Computed values

compound & system & theory & remark & result \\
\hline
low-density non-crystalline InGaZnO$_4$ (mass density 5.24 g/cm³) & O atom (bonded to 2 In and 1 Zn; 2.51 Å from the defect) at interstitial H (charge -1; as a hydroxyl; nearest metals Ga at 2.4 Å, Zn at 2.5 Å, Zn at 2.5 Å, In at 2.6 Å and In at 3.1 Å) & DFT-r2SCAN & such values missed their lab check; a learned potential made the glass; metals trap two of the electrons, and in HSE06 such forms are almost never as stable as charge +1; includes a lasting rearrangement of the glass; the sign means little, as η is near 1 & ¹⁷O quadrupole coupling C_Q (eQV_zz/h) 3.58 MHz; asymmetry parameter η of the electric field gradient tensor 0.95 \\
amorphous In-Ga-Zn oxide (In:Ga:Zn = 1:2:1) & O atom (bonded to 1 In, 1 Ga and 2 Zn; 2.80 Å from the defect) at an O vacancy holding one H (charge -1; as H on metal; the missing O was bonded to 1 In, 1 Ga and 1 Zn; nearest metals In at 2.0 Å, Zn at 2.1 Å, Ga at 2.6 Å, Ga at 3.2 Å and Zn at 3.5 Å) & HSE06 on r2SCAN geometries & such values missed their lab check; a learned potential made the glass; metals trap two of the electrons, and in HSE06 such forms are almost never as stable as charge +1; includes a lasting rearrangement of the glass & ¹⁷O quadrupole coupling C_Q (eQV_zz/h) 3.57 MHz \\
amorphous InGaZnO_x (In/Ga/Zn molar ratio 1/1/2) & O atom (bonded to 1 In and 3 Zn at 1.90 to 2.07 Å), defect-free quenched configuration #4 & r2SCAN with semicore states & such values missed their lab check; a learned potential made the glass & ¹⁷O quadrupole coupling C_Q (eQV_zz/h) -3.50 MHz \\
amorphous InGaZnO_x (In/Ga/Zn molar ratio 1/3/6) & O atom (bonded to 1 In and 3 Zn; 3.16 Å from the defect) at an O vacancy (charge +2; the missing O was bonded to 1 In, 1 Ga and 1 Zn; nearest metals Ga at 2.3 Å, Zn at 2.4 Å, In at 2.5 Å, Ga at 2.7 Å and Zn at 3.2 Å) & HSE06 on r2SCAN geometries & such values missed their lab check; a learned potential made the glass & ¹⁷O quadrupole coupling C_Q (eQV_zz/h) -2.76 MHz \\
amorphous InGaZnO_x (In/Ga/Zn molar ratio 3/1/2) & O atom (bonded to 3 In and 1 Ga; 2.54 Å from the defect) at an O vacancy holding two H (charge 0; as two H on metals; the missing O was bonded to 4 In; nearest metals In at 1.9 Å, In at 2.2 Å, In at 2.4 Å, In at 2.4 Å and Ga at 3.4 Å) & HSE06 on r2SCAN geometries & such values missed their lab check; a learned potential made the glass & ¹⁷O quadrupole coupling C_Q (eQV_zz/h) -2.65 MHz \\
amorphous ternary oxide containing indium and gallium in a mole ratio of 1 to 1 & O atom (bonded to 2 In and 1 Ga; 1.60 Å from the defect) at interstitial H (charge +1; as a hydroxyl; nearest metals Ga at 2.5 Å, Ga at 2.7 Å, In at 2.7 Å, In at 2.7 Å and Ga at 2.8 Å) & HSE06 on r2SCAN geometries & such values missed their lab check; a learned potential made the glass & ¹⁷O quadrupole coupling C_Q (eQV_zz/h) 3.14 MHz \\
amorphous InGaZnO_x (In/Ga/Zn molar ratio 3/2/1) & O atom (bonded to 2 Ga and 1 Zn; 3.42 Å from the defect) at an O vacancy holding one H (charge +1; as H on metal; the missing O was bonded to 2 In, 1 Ga and 1 Zn; nearest metals Ga at 1.9 Å, Zn at 2.5 Å, In at 2.7 Å, In at 3.1 Å and In at 3.6 Å) & DFT-r2SCAN & such values missed their lab check; a learned potential made the glass & ¹⁷O quadrupole coupling C_Q (eQV_zz/h) 3.14 MHz; asymmetry parameter η of the electric field gradient tensor 0.24 \\
amorphous InGaZnO_x (In/Ga/Zn molar ratio 2/1/1) & O atom (bonded to 2 Ga and 2 Zn; 2.82 Å from the defect) at an O vacancy holding one H (charge +1; as H on metal; the missing O was bonded to 1 In and 2 Ga; nearest metals In at 1.9 Å, Ga at 2.4 Å, Ga at 2.7 Å, Zn at 3.2 Å and Zn at 3.3 Å) & DFT-r2SCAN & such values missed their lab check; a learned potential made the glass; the sign means little, as η is near 1 & ¹⁷O quadrupole coupling C_Q (eQV_zz/h) 3.04 MHz; asymmetry parameter η of the electric field gradient tensor 0.99 \\
amorphous ternary oxide containing indium and zinc in a mole ratio of 5 to 1 & O atom (bonded to 3 In and 1 Zn at 2.07 to 2.26 Å), defect-free quenched configuration #1 & HSE06 on r2SCAN geometries & such values missed their lab check; a learned potential made the glass & ¹⁷O quadrupole coupling C_Q (eQV_zz/h) 2.92 MHz \\
amorphous In-Ga-Zn oxide (In:Ga:Zn = 1:4:1) & O atom (bonded to 3 Ga; 2.61 Å from the defect) at interstitial H (charge -1; as H on metal; nearest metals Ga at 1.6 Å, Ga at 2.5 Å, In at 2.7 Å, Ga at 2.9 Å and Ga at 3.4 Å) & LAK on r2SCAN geometries & such values missed their lab check; a learned potential made the glass; usually not the lowest form at this charge & ¹⁷O quadrupole coupling C_Q (eQV_zz/h) -3.69 MHz \\
amorphous InGaZnO_x (In/Ga/Zn molar ratio 4/2/3) & O atom (bonded to 1 In and 1 Ga; to 1 In, 1 Ga and 1 Zn without the defect; 2.29 Å from the defect) at an O vacancy (charge +2; the missing O was bonded to 2 In, 1 Ga and 1 Zn; nearest metals In at 2.0 Å, Zn at 2.3 Å, Ga at 2.3 Å, In at 2.7 Å and In at 3.4 Å) & DFT-r2SCAN & such values missed their lab check; a learned potential made the glass; the structure isn't a minimum in HSE06 & ¹⁷O quadrupole coupling C_Q (eQV_zz/h) 5.99 MHz; asymmetry parameter η of the electric field gradient tensor 0.74 \\
amorphous ternary oxide containing indium and zinc in a mole ratio of 1 to 1 & O atom (bonded to 1 In and 3 Zn at 1.96 to 2.12 Å), defect-free quenched configuration #1 & HSE06 on r2SCAN geometries & such values missed their lab check; a learned potential made the glass; the sign means little, as η is near 1 & ¹⁷O quadrupole coupling C_Q (eQV_zz/h) 2.58 MHz \\